Hf1 Ir1 Pd1 Sc1 [F-43m], (1 1 0) face, 4.6-Å-thick slab; r²SCAN+SOC; density of states within about 0.2 eV of the Fermi level: 0.717 states/eV per atom
Ag1 Au1 Mg2 [Fm-3m], (1 1 0) face, 6.9-Å-thick slab; HSEsol (remark: doubtful); density of states within about 0.2 eV of the Fermi level: 0.362 states/eV per atom
hcp erbium, (0001) face, 8.6-Å-thick slab; PBEsol (remark: doubtful); density of states within about 0.2 eV of the Fermi level: 8.487 states/eV per atom; spin polarisation near the Fermi level: -88.08 %; largest spin moment on one atom: 2.225 μB
Ba8Au2P [C2/m], (110) surface, 15.9 Å film; r2SCAN; density of states within about 0.2 eV of the Fermi level: 1.030 states/eV per atom
Cu1 Ge2 Pd1 Sr1 [I-4m2], (1 0 0) face, 6.5-Å-thick slab; r2SCAN; density of states within about 0.2 eV of the Fermi level: 0.602 states/eV per atom
Cr2MoVN4 [P-6m2]; HSE06; density of states within about 0.2 eV of the Fermi level: 0.336 states/eV per atom
Ni6 Pt1 Zn2 [C2/m]; r2SCAN; density of states within about 0.2 eV of the Fermi level: 0.843 states/eV per atom; spin polarisation near the Fermi level: -54.23 %; largest spin moment on one atom: 0.625 μB
Sb1 Sc2 Te1 [R-3m], (11-20) face, 6.2-Å-thick slab; HSE06; density of states within about 0.2 eV of the Fermi level: 0.385 states/eV per atom
HfWTi2O8, (100) film, about 10 Å thick ({100} on the underlying tetragonal axes), with Se for the outermost O; HSE06; density of states within about 0.2 eV of the Fermi level: 0.051 states/eV per atom; spin polarisation near the Fermi level: 46.10 %; largest spin moment on one atom: 0.748 μB
La6ZnIn [I4/mmm], (100) surface, 13.2 Å film; LDA; density of states within about 0.2 eV of the Fermi level: 1.197 states/eV per atom
Ir1 Nb1 [Pmma], (1 0 0) face, 6.8-Å-thick slab; HSE06; density of states within about 0.2 eV of the Fermi level: 0.887 states/eV per atom
Ca1 Ni1 Si2 [P6_3/mmc], (11-20) face, 5.8-Å-thick slab; PBEsol (remark: doubtful); density of states within about 0.2 eV of the Fermi level: 0.613 states/eV per atom
Ir1 Sn1 U1 [P-62m], (10-10) face, 6.3-Å-thick slab; PBEsol; density of states within about 0.2 eV of the Fermi level: 2.406 states/eV per atom; spin polarisation near the Fermi level: 74.82 %; largest spin moment on one atom: 2.088 μB
MgMnGe [P4/nmm], (100) surface, 3.8 Å film; LDA; density of states within about 0.2 eV of the Fermi level: 0.708 states/eV per atom; spin polarisation near the Fermi level: -8.56 %; largest spin moment on one atom: 3.370 μB
Hf1 Ni1 Ru1 Si2 [I-4m2], (1 0 0) face, 7.6-Å-thick slab; TM; density of states within about 0.2 eV of the Fermi level: 0.679 states/eV per atom
Ni5 Ta1 [C2/m], (1 1 0) face, 12.8-Å-thick slab; HSE06; density of states within about 0.2 eV of the Fermi level: 0.430 states/eV per atom
Ba1 Pt1 Sr1 [P3m1]; r²SCAN+D3(BJ); density of states within about 0.2 eV of the Fermi level: 0.393 states/eV per atom
Ca8 In2 Pt1 [C2/m], (0 0 1) face, 13.5-Å-thick slab; PBEsol; density of states within about 0.2 eV of the Fermi level: 1.061 states/eV per atom
YAl, (001) film, about 11 Å thick, with Ga for the outermost Al; LDA; density of states within about 0.2 eV of the Fermi level: 0.835 states/eV per atom
Ag4 Cu1 [R-3m], (0001) face, 11.4-Å-thick slab; HSE06; density of states within about 0.2 eV of the Fermi level: 0.247 states/eV per atom
LaRhPdSbAs [P4/nmm], (100) surface, 17.9 Å film; TASK; density of states within about 0.2 eV of the Fermi level: 0.460 states/eV per atom
Ga1 Mg2 [P-62m], (10-10) face, 18.7-Å-thick slab; PBEsol+D3(BJ); density of states within about 0.2 eV of the Fermi level: 0.398 states/eV per atom
U2Co2Sn [P4/mbm], (100) surface, 7.2 Å film; optPBE-vdW; density of states within about 0.2 eV of the Fermi level: 1.866 states/eV per atom; spin polarisation near the Fermi level: 51.37 %; largest spin moment on one atom: 2.431 μB
AgCu3 [P4/nmm], (101) surface, 8.0 Å film; vdW-DF3-opt2; density of states within about 0.2 eV of the Fermi level: 0.332 states/eV per atom
La1 Sr2 Te3 [P-3m1]; PBEsol; density of states within about 0.2 eV of the Fermi level: 0.348 states/eV per atom; shear modulus (Hill average): 24.01 GPa; Young's modulus (Hill average): 60.75 GPa; elastic constant C11: 73.75 GPa; elastic constant C12: 21.82 GPa; elastic constant C13: 33.35 GPa
Nb2 Sn3 [Cmce], (0 0 1) face, 10.6-Å-thick slab; HSE06; density of states within about 0.2 eV of the Fermi level: 0.461 states/eV per atom
InSn3 [I4/mmm], (100) surface, 7.0 Å film; v2-sregTM (remark: doubtful); density of states within about 0.2 eV of the Fermi level: 0.661 states/eV per atom
Ga4 Ge2 Sc3 [P-62m]; LDA; density of states within about 0.2 eV of the Fermi level: 0.434 states/eV per atom
Co1 Rh2, (0001) surface slab, slab thickness ca. 13 Å, Miller indices {111} in the underlying cubic lattice, Ir substitution at the outermost Rh positions; PBEsol; density of states within about 0.2 eV of the Fermi level: 1.273 states/eV per atom; spin polarisation near the Fermi level: -21.40 %; largest spin moment on one atom: 1.747 μB
W6Ag [R-3]; r2SCAN; density of states within about 0.2 eV of the Fermi level: 0.525 states/eV per atom
Pt3Si [Pnma], (100) surface, 8.3 Å film; HSEsol; density of states within about 0.2 eV of the Fermi level: 0.297 states/eV per atom
Ge2 Ir1 La1, (001) surface slab, ≈9 Å thick, Ir → Cu substitution at the outermost Ir sites; BEEF-vdW; density of states within about 0.2 eV of the Fermi level: 0.547 states/eV per atom